| Crystal | Space group | System | Functional | Remark | Result |
|---|---|---|---|---|---|
| hydroxylated wurtzite ZnO(0001) slab carrying 5.6 bridging OH groups per square nanometer | - | band of the O-H stretch of OH bonded to three Zn (one mode per cell) at the reacting site after the step O-H* + MoO2Cl2 → O-MoO2Cl* + HCl, 1.1 nm² supercell | r²SCAN+rVV10 | the slab has an unscreened polarization field; the product may have lower forms | avg. bond length (stretching bonds) 0.963 Å; Cartesian interatomic force constant along the bond 49.5 eV/Å² |
| gas-phase reaction BiH2(NH2) → BiH2 + NH2 | - | - | a collision-limit estimate on r²SCAN-D4//PBE0-D3(BJ) | not checked against measurements | log₁₀ of the upper-bound high-pressure-limit rate coefficient in s⁻¹ at 200 °C -4.8; log₁₀ of the upper-bound high-pressure-limit rate coefficient in s⁻¹ at 300 °C -0.9; log₁₀ of the upper-bound high-pressure-limit rate coefficient in s⁻¹ at 400 °C 1.7 |
| a free-standing (101) film of 8 cation layers cut from polar orthorhombic (Pca21) ZrO2 | - | polar axis c, at +1.5% biaxial strain, with 1 × (OH⁻ added on the positive face and H⁺ added on the negative face) per 38 Å² cell | r²SCAN+rVV10 | not checked against measurements | interplanar spacing of cation planes 1 and 2, indexed from the surface the polarization points toward 1.388 Å; interplanar spacing of cation planes 2 and 3, indexed from the surface the polarization points toward 1.972 Å; interplanar spacing of cation planes 3 and 4, indexed from the surface the polarization points toward 1.760 Å; interplanar spacing of cation planes 4 and 5, indexed from the surface the polarization points toward 1.839 Å; interplanar spacing of cation planes 5 and 6, indexed from the surface the polarization points toward 1.768 Å; interplanar spacing of cation planes 6 and 7, indexed from the surface the polarization points toward 1.912 Å |
| bixbyite In2O3 | Ia-3 | vacancy of In next to interstitial H, charge -1, spin 1/2, on the In site with 6 O at a mean 2.19 Å, about C1 symmetry, nucleus: O with 4 In at 2.17 to 2.26 Å, 2.67 Å from the atom with the most spin | r²SCAN on HSE06 geometries | this charge is never the stable one; in a test radical the isotropic part was over 25% off the all-electron value | isotropic hyperfine parameter a for ¹⁷O -15.5 MHz; b(¹⁷O) in A∥ = a + 2b -15.4 MHz |
| CH₃NCH₂(ads) → CH₃NCH(ads) + H(ads) on Si-terminated Mo₃Si(110) | - | - | optB88-vdW//rev-vdW-DF2 | the same calculation in rev-vdW-DF2 missed its lab check | activation barrier relative to the adsorbed reactant 0.79 eV; saddle-point energy with respect to the gaseous reactant -0.87 eV |
| perovskite BaTiO3 with 2 Ta for Ti and 1 Ba vacancy in 8 formula units | - | lowest arrangement found, stress-free, space group Cm, pseudocubic axes a ≤ b ≤ c, single domain at 0 K and fixed strain | GGA-PBEsol | the same calculation in r2SCAN+rVV10 missed its lab check; the cell is polar, so this may be a frozen ferroelectric's response | average static dielectric constant 91.1; static dielectric constant ε_0 in the a direction 107; static relative permittivity along the b axis 107; static dielectric tensor component ε_cc 59.3 |
| gas-phase reaction Co(acac)2 + H2 → CoH(acac) + Hacac | - | acac: acetylacetonato | ωB97M-V//PBE0-D3(BJ) | not checked against measurements | enthalpy change of the reaction at 298 K 178.1 kJ/mol; Gibbs free energy of reaction at 298 K and 1 bar 151 kJ/mol; Gibbs free energy of reaction at 500 K and 1 bar 131 kJ/mol; Gibbs free energy of reaction at 700 K and 1 bar 112 kJ/mol |
| amorphous mixed oxide of indium, gallium and zinc in the atomic proportions 2:1:1 | - | O atom (bonded to 3 In at 2.02 to 2.16 Å), no defects, quench #7 | r²SCAN with semicore states | such values missed their lab check; a learned potential made the glass; the sign means little, as η is near 1 | C_Q (e²qQ/h) of ¹⁷O -4.33 MHz |
| the reaction Al(CH3CH(CH2)CH3)(Cp)* → Al(Cp)* + CH3CH(CH2)CH3* on Al/Co-terminated CoAl(110) | - | - | harmonic transition-state theory on r²SCAN+rVV10//rev-vdW-DF2 | the same calculation in rev-vdW-DF2 missed its lab check on barriers; a much lower path may exist; the slab's lower magnetic state isn't used | log10 k_b (s⁻¹ per site, unit coverages) at 300 °C -0.2 |
| germanium (Ge) | - | substitutional Mn atom (Mn_{Ge}), spin-polarized, total moment 4 μB at charge state -1 and 5 μB at charge state -2 | r²SCAN | the carrier changes its orbital on the way; from an extrapolated curve; such barriers missed their lab check, and real ones can be far lower | classical h⁺ capture barrier (CCD curve crossing, q_initial = -2) 0.87 eV |
| perovskite (SrTiO₃)_4 cell with Sc occupying 1 and Nb occupying 1 of the Ti positions | - | most stable configuration found, fully relaxed, P1 symmetry, pseudocubic a ≤ b ≤ c | GGA-PBEsol | not checked against measurements | lattice constant a 3.941 Å; b 3.945 Å; cell length c 3.973 Å; V_cell/Z 61.76 Å³; mean metal–anion–metal bridging angle between octahedra 166.0 °; largest deviation of α, β or γ from 90° 0.1 ° |
| aqueous acid–base equilibrium [TiF₃(OH)(H₂O)₂] ⇌ [TiF₃(OH)₂]⁻ + H⁺ + H₂O | - | - | ωB97M-V/SMD//B3LYP-D4 with 12 explicit outer waters plus a DLPNO-CCSD(T) correction found without them | the same calculation in ωB97M-V/SMD missed its lab check; the method's mean absolute error on like measurements is 1.9 log units | ionisation constant pKa at 25 °C 5.6 |
| gaseous SiMe | - | name: methylsilicon | binary-encounter-Bethe (BEB) theory on Hartree-Fock orbitals with an ωB97M-V threshold | not checked against measurements | σ_ion (total, electron impact, 50 eV) 7.39 Å²; σ_ion (total, electron impact, 70 eV) 7.29 Å²; σ_ion (total, electron impact, 100 eV) 6.69 Å²; σ_ion (total, electron impact, 200 eV) 4.91 Å²; σ_ion (total, electron impact, 500 eV) 2.71 Å²; σ_ion (total, electron impact, 1000 eV) 1.60 Å² |
| pseudomorphic Cu overlayer on Au(110) | - | - | r²SCAN+rVV10 | this method missed its lab check on wetting; a form with a torn or sheared substrate is lower | incremental formation energy per atom of layer 1 vs. unstrained bulk metal (negative values indicate wetting) 0.13 eV; Δγ = (E_ML/sub − E_sub − N E_bulk)/A 0.18 J m⁻²; first-layer binding energy per atom with respect to isolated gas-phase atoms (positive if bound) 4.00 eV; burial energy per atom of the first monolayer, below the substrate's top layer -0.02 eV |
| an isolated pair of neutral C and Si atoms | - | lowest electronic state found, head-on collision, by centre-of-mass energy | scalar-relativistic Hartree-Fock | not checked against measurements | minimum internuclear distance at a collision energy of 1000 eV 0.2893 Å; minimum internuclear distance at a collision energy of 3000 eV 0.1605 Å |
| a single H adatom on monolayer WSe2 | - | - | transition-state theory on r²SCAN+rVV10 | this method missed its lab check on barriers | per-path rate constant for hopping in the lowest-barrier direction at 25 °C 4.9e-10 s⁻¹; per-path rate constant for hopping in the lowest-barrier direction at 100 °C 1.7e-05 s⁻¹; per-path rate constant for hopping in the lowest-barrier direction at 250 °C 2.6 s⁻¹; per-path rate constant for hopping in the lowest-barrier direction at 400 °C 2000 s⁻¹ |
| pair of neutral Na and Ga atoms in vacuum | - | lowest electronic state found, relative to the separated-atom limit | scalar-relativistic Hartree-Fock | not checked against measurements | interaction energy ΔE_int at 1.6 Å 6.401 eV; interaction energy ΔE_int at 1.8 Å 3.636 eV; interaction energy ΔE_int at 2 Å 2.119 eV; interaction energy ΔE_int at 2.2 Å 1.036 eV; interaction energy ΔE_int at 2.4 Å 0.408 eV; interaction energy ΔE_int at 2.6 Å 0.078 eV |
| 5-layer stack of WS2 in AbA CaC BcB CbC BcB stacking | - | stacking listed bottom to top, anions in uppercase | DFT-LDA | not checked against measurements | in-plane lattice constant held at the single-layer value 3.131 Å; Δφ (electrostatic potential in vacuum, above minus below) 158.8 mV; 2D polarization P_z (+z upward, normal to the layers) 1.406 pC/m |
| the reaction CH3CH* → CH2CH* + H* on Co(0001) | - | - | rev-vdW-DF2 | not checked against measurements | ΔE_r (each adsorbed species calculated separately) -0.13 eV |
| AlN(10-10), with one NH2 on each top Al and one H on each top N, after adsorbing 1.1 HCl per nm² | - | 0.93 nm² cell | r²SCAN+rVV10 | from a provisional projection | mean H-N ICOHP for added H bonded to 1 N -8.73 eV; mean H-N bond order (ICOBI) for added H bonded to 1 N 0.78 |
| amorphous mixed oxide of indium, gallium and zinc in the atomic proportions 4:2:3 | - | O atom (bonded to 2 In and 1 Zn; to 3 In and 1 Zn without the defect; 3.25 Å from the defect) at interstitial H (charge -1; as H on metal; nearest metals In at 1.8 Å, Zn at 1.8 Å, Ga at 2.8 Å, In at 2.9 Å and Zn at 3.0 Å) | r²SCAN | not checked against measurements; a learned potential made the glass; usually not the lowest form at this charge; without the cell's charged background, about 0.2 eV higher per unit of positive charge; with the core hole its sign may differ | initial-state oxygen 1s core-electron binding energy minus its mean value in the film without defects -0.11 eV; initial-state contribution to the O 1s binding energy shift, referenced to the same atom with no defect present -0.05 eV |
| NH adsorbed on OH-terminated amorphous Al₂O₃ (7.2 OH nm⁻²) | - | molecularly adsorbed at 0.90 per nm² | HSE06-D3//r²SCAN+rVV10 | not checked against measurements; one small patch, and a learned potential made the glass; the surface is metastable, as it has a lower form; at best metastable, as a reacted form is lower in r2SCAN+rVV10; a bond of the surface opens | electronic adsorption energy ΔE_ads, exothermic negative -1.32 eV |
| SiH₄ on clean anatase TiO₂(001) | - | molecularly adsorbed at 0.78 per nm² | rev-vdW-DF2//r²SCAN+rVV10 | not checked against measurements; the real surface's reconstruction is left out; at best metastable, as a reacted form is lower in r2SCAN+rVV10 | electronic adsorption energy ΔE_ads, exothermic negative -0.92 eV |
| the gas-phase reaction Sn(hmds)2 + H2O → Sn(hmds)(OH) + SiMe3(NHSiMe3) | - | hmds: bis(trimethylsilyl)amido | ωB97M(2)//PBE0-D3(BJ) | not checked against measurements; the reactants first form a complex; the barrier from the reactants' complex may be much higher | ΔH^‡ at 298 K for one step, referenced to isolated reactants -13.5 kJ/mol |